DFT results

formula, space group, system, functional, result
Ru3Pt2Ag, "Cm, no. 8", -, PBEsol, B_0 266 GPa
ordered Bi2Te2.25S0.75, "Pm, no. 6", -, rev-vdW-DF2, formation energy per atom -0.23 eV/atom
Pb3STeSe, "C2/m, no. 12", -, MACE-MPA-0 (machine-learned potential), atomic volume 31.0 Å3/atom
Y3CuAl3Ge2, "P31m, no. 157", "neutral vacancy on the Al sublattice (VAl), 27-atom cell", HSE06, density of states N(E) averaged over approximately E_F ± 0.4 eV 0.356 states/eV per atom
NaCaLaF6, P3, "neutral F vacancy (next to 1 Ca, 8 F, 2 La and 1 Na), 27-atom cell, from the pure elements", HSE06, formation enthalpy 6.68 eV
CaZrTi2O7, "C2, no. 5", "N substitutional on O (NO) (site 3 of 4), 1 in 21", HSEsol, computed energy gap between occupied and unoccupied states 2.309 eV; total magnetic moment per cell 1 μ_B; largest on-site spin moment 0.662 μ_B
Ti2RhCo5, "I4/mmm, no. 139", -, r2SCAN, density of states N(E) averaged over approximately E_F ± 0.4 eV 1.151 states/eV per atom
Ta4N5, "I4/m, no. 87", "C substitutional on N (CN) (4-fold site), 1 in 20", r2SCAN, lattice parameter a 6.906 angstrom; lattice parameter c 4.258 angstrom; mean distance between the dopant and its 4 nearest neighbours 2.066 angstrom; relative change in volume per atom 0.607 %